First-principles data

GaCrGeO6 in P4_2nm by r2SCAN+U → square root of the per-axis mean-square displacement (MSD) of Ga at 0 K 0.036 Å, square root of the per-axis mean-square displacement (MSD) of Cr at 0 K 0.036 Å, square root of the per-axis mean-square displacement (MSD) of Ge at 0 K 0.034 Å, square root of the per-axis mean-square displacement (MSD) of O at 0 K 0.051 Å
MnHf(SO4)3 in R3c by r2SCAN+U → square root of the per-axis mean-square displacement (MSD) of Mn at 0 K 0.047 Å, square root of the per-axis mean-square displacement (MSD) of Hf at 0 K 0.030 Å, square root of the per-axis mean-square displacement (MSD) of S at 0 K 0.043 Å, square root of the per-axis mean-square displacement (MSD) of O at 0 K 0.070 Å
LaCoSi3 in I4mm by DFT (r2SCAN) → square root of the per-axis mean-square displacement (MSD) of La at 0 K 0.033 Å, square root of the per-axis mean-square displacement (MSD) of Co at 0 K 0.038 Å, square root of the per-axis mean-square displacement (MSD) of Si at 0 K 0.051 Å
Y2ScInS6 in R3 by DFT (r2SCAN) → square root of the per-axis mean-square displacement (MSD) of Y at 0 K 0.042 Å, square root of the per-axis mean-square displacement (MSD) of Sc at 0 K 0.048 Å, square root of the per-axis mean-square displacement (MSD) of In at 0 K 0.041 Å, square root of the per-axis mean-square displacement (MSD) of S at 0 K 0.053 Å
NdBr3 in Cmcm by r2SCAN+rVV10 → square root of the per-axis mean-square displacement (MSD) of Nd at 0 K 0.038 Å, square root of the per-axis mean-square displacement (MSD) of Br at 0 K 0.047 Å
paradamite (Zn2(AsO4)(OH)) by DFT (r2SCAN) → square root of the per-axis mean-square displacement (MSD) of Zn at 0 K 0.045 Å, square root of the per-axis mean-square displacement (MSD) of H at 0 K 0.133 Å, square root of the per-axis mean-square displacement (MSD) of As at 0 K 0.036 Å, square root of the per-axis mean-square displacement (MSD) of O at 0 K 0.059 Å
Ba2BiFeS5 in Pnma by r2SCAN+rVV10 → square root of the per-axis mean-square displacement (MSD) of Ba at 0 K 0.041 Å, square root of the per-axis mean-square displacement (MSD) of Bi at 0 K 0.037 Å, square root of the per-axis mean-square displacement (MSD) of Fe at 0 K 0.045 Å, square root of the per-axis mean-square displacement (MSD) of S at 0 K 0.056 Å
CoCrS3 in P2_1/m by DFT (r2SCAN) → square root of the per-axis mean-square displacement (MSD) of Co at 0 K 0.037 Å, square root of the per-axis mean-square displacement (MSD) of Cr at 0 K 0.043 Å, square root of the per-axis mean-square displacement (MSD) of S at 0 K 0.047 Å
Mn2Fe(CN)6 in P-31m by DFT (r2SCAN) → square root of the per-axis mean-square displacement (MSD) of Mn at 0 K 0.048 Å, square root of the per-axis mean-square displacement (MSD) of Fe at 0 K 0.039 Å, square root of the per-axis mean-square displacement (MSD) of C at 0 K 0.060 Å, square root of the per-axis mean-square displacement (MSD) of N at 0 K 0.069 Å
Sr3MnTi2O9 in P-3m1 by r2SCAN+U → square root of the per-axis mean-square displacement (MSD) of Sr at 0 K 0.040 Å, square root of the per-axis mean-square displacement (MSD) of Mn at 0 K 0.033 Å, square root of the per-axis mean-square displacement (MSD) of Ti at 0 K 0.037 Å, square root of the per-axis mean-square displacement (MSD) of O at 0 K 0.058 Å
post-perovskite CaRuO3 by DFT (r2SCAN) → square root of the per-axis mean-square displacement (MSD) of Ca at 0 K 0.046 Å, square root of the per-axis mean-square displacement (MSD) of Ru at 0 K 0.029 Å, square root of the per-axis mean-square displacement (MSD) of O at 0 K 0.053 Å
HfZr2C3 in P-3m1 by DFT (r2SCAN) → square root of the per-axis mean-square displacement (MSD) of Hf at 0 K 0.026 Å, square root of the per-axis mean-square displacement (MSD) of Zr at 0 K 0.030 Å, square root of the per-axis mean-square displacement (MSD) of C at 0 K 0.052 Å
K2SnAs2S6 in P-3 by r2SCAN+rVV10 → square root of the per-axis mean-square displacement (MSD) of K at 0 K 0.069 Å, square root of the per-axis mean-square displacement (MSD) of Sn at 0 K 0.039 Å, square root of the per-axis mean-square displacement (MSD) of As at 0 K 0.046 Å, square root of the per-axis mean-square displacement (MSD) of S at 0 K 0.059 Å
NaBa4Sb3O12 in Im-3m by DFT (r2SCAN) → square root of the per-axis mean-square displacement (MSD) of Na at 0 K 0.055 Å, square root of the per-axis mean-square displacement (MSD) of Ba at 0 K 0.036 Å, square root of the per-axis mean-square displacement (MSD) of Sb at 0 K 0.029 Å, square root of the per-axis mean-square displacement (MSD) of O at 0 K 0.061 Å
ZnPtTeO6 in P-31c by DFT (r2SCAN) → square root of the per-axis mean-square displacement (MSD) of Zn at 0 K 0.044 Å, square root of the per-axis mean-square displacement (MSD) of Pt at 0 K 0.025 Å, square root of the per-axis mean-square displacement (MSD) of Te at 0 K 0.028 Å, square root of the per-axis mean-square displacement (MSD) of O at 0 K 0.052 Å
CaB4S7 in Pmn2_1 by DFT (r2SCAN) → square root of the per-axis mean-square displacement (MSD) of Ca at 0 K 0.067 Å, square root of the per-axis mean-square displacement (MSD) of B at 0 K 0.057 Å, square root of the per-axis mean-square displacement (MSD) of S at 0 K 0.047 Å
KCaBr3 in Pnma by r2SCAN+rVV10 → square root of the per-axis mean-square displacement (MSD) of K at 0 K 0.072 Å, square root of the per-axis mean-square displacement (MSD) of Ca at 0 K 0.055 Å, square root of the per-axis mean-square displacement (MSD) of Br at 0 K 0.057 Å
Sr2Ag2SbP in P-6m2 by r2SCAN+rVV10 → square root of the per-axis mean-square displacement (MSD) of Sr at 0 K 0.045 Å, square root of the per-axis mean-square displacement (MSD) of Ag at 0 K 0.046 Å, square root of the per-axis mean-square displacement (MSD) of Sb at 0 K 0.040 Å, square root of the per-axis mean-square displacement (MSD) of P at 0 K 0.057 Å
K2Mn3(HPO3)4 in R-3m by r2SCAN+U → square root of the per-axis mean-square displacement (MSD) of K at 0 K 0.060 Å, square root of the per-axis mean-square displacement (MSD) of Mn at 0 K 0.046 Å, square root of the per-axis mean-square displacement (MSD) of H at 0 K 0.130 Å, square root of the per-axis mean-square displacement (MSD) of P at 0 K 0.045 Å, square root of the per-axis mean-square displacement (MSD) of O at 0 K 0.064 Å
Cs2PdAs2 in Cmcm by r2SCAN+rVV10 → square root of the per-axis mean-square displacement (MSD) of Cs at 0 K 0.051 Å, square root of the per-axis mean-square displacement (MSD) of Pd at 0 K 0.045 Å, square root of the per-axis mean-square displacement (MSD) of As at 0 K 0.049 Å
Ba3Si6O9N4 in P3 by DFT (r2SCAN) → square root of the per-axis mean-square displacement (MSD) of Ba at 0 K 0.038 Å, square root of the per-axis mean-square displacement (MSD) of Si at 0 K 0.040 Å, square root of the per-axis mean-square displacement (MSD) of O at 0 K 0.059 Å, square root of the per-axis mean-square displacement (MSD) of N at 0 K 0.052 Å
Ba6Mg11F34 in P-1 by DFT (r2SCAN) → square root of the per-axis mean-square displacement (MSD) of Ba at 0 K 0.039 Å, square root of the per-axis mean-square displacement (MSD) of Mg at 0 K 0.050 Å, square root of the per-axis mean-square displacement (MSD) of F at 0 K 0.063 Å
MgAlON in Pca2_1 by DFT (r2SCAN) → square root of the per-axis mean-square displacement (MSD) of Mg at 0 K 0.049 Å, square root of the per-axis mean-square displacement (MSD) of Al at 0 K 0.042 Å, square root of the per-axis mean-square displacement (MSD) of O at 0 K 0.052 Å, square root of the per-axis mean-square displacement (MSD) of N at 0 K 0.049 Å
LiDySe2 in R-3m by DFT (r2SCAN) → square root of the per-axis mean-square displacement (MSD) of Li at 0 K 0.120 Å, square root of the per-axis mean-square displacement (MSD) of Dy at 0 K 0.036 Å, square root of the per-axis mean-square displacement (MSD) of Se at 0 K 0.043 Å
NH4ZnBP2O8 in P-1 by DFT (r2SCAN) → square root of the per-axis mean-square displacement (MSD) of N at 0 K 0.080 Å, square root of the per-axis mean-square displacement (MSD) of H at 0 K 0.153 Å, square root of the per-axis mean-square displacement (MSD) of Zn at 0 K 0.045 Å, square root of the per-axis mean-square displacement (MSD) of B at 0 K 0.052 Å, square root of the per-axis mean-square displacement (MSD) of P at 0 K 0.042 Å, square root of the per-axis mean-square displacement (MSD) of O at 0 K 0.060 Å
LuAsO4 in I4_1/amd by DFT (r2SCAN) → square root of the per-axis mean-square displacement (MSD) of Lu at 0 K 0.029 Å, square root of the per-axis mean-square displacement (MSD) of As at 0 K 0.033 Å, square root of the per-axis mean-square displacement (MSD) of O at 0 K 0.058 Å
Ca2RhHfO6 in P2_1/c by DFT (r2SCAN) → square root of the per-axis mean-square displacement (MSD) of Ca at 0 K 0.049 Å, square root of the per-axis mean-square displacement (MSD) of Rh at 0 K 0.028 Å, square root of the per-axis mean-square displacement (MSD) of Hf at 0 K 0.027 Å, square root of the per-axis mean-square displacement (MSD) of O at 0 K 0.057 Å
DyCuCd in P-62m by DFT (r2SCAN) → square root of the per-axis mean-square displacement (MSD) of Dy at 0 K 0.037 Å, square root of the per-axis mean-square displacement (MSD) of Cu at 0 K 0.048 Å, square root of the per-axis mean-square displacement (MSD) of Cd at 0 K 0.041 Å
Dy(OH)2Cl in P2_1/m by r2SCAN+rVV10 → square root of the per-axis mean-square displacement (MSD) of Dy at 0 K 0.033 Å, square root of the per-axis mean-square displacement (MSD) of O at 0 K 0.057 Å, square root of the per-axis mean-square displacement (MSD) of H at 0 K 0.139 Å, square root of the per-axis mean-square displacement (MSD) of Cl at 0 K 0.057 Å
Gd2CuO4 in Cmce by DFT (r2SCAN) → square root of the per-axis mean-square displacement (MSD) of Gd at 0 K 0.031 Å, square root of the per-axis mean-square displacement (MSD) of Cu at 0 K 0.039 Å, square root of the per-axis mean-square displacement (MSD) of O at 0 K 0.057 Å
Li4GeO4 in Cmcm by DFT (r2SCAN) → square root of the per-axis mean-square displacement (MSD) of Li at 0 K 0.079 Å, square root of the per-axis mean-square displacement (MSD) of Ge at 0 K 0.035 Å, square root of the per-axis mean-square displacement (MSD) of O at 0 K 0.056 Å
Tb(HCO2)3 in R3m by DFT (r2SCAN) → square root of the per-axis mean-square displacement (MSD) of Tb at 0 K 0.032 Å, square root of the per-axis mean-square displacement (MSD) of H at 0 K 0.146 Å, square root of the per-axis mean-square displacement (MSD) of C at 0 K 0.061 Å, square root of the per-axis mean-square displacement (MSD) of O at 0 K 0.064 Å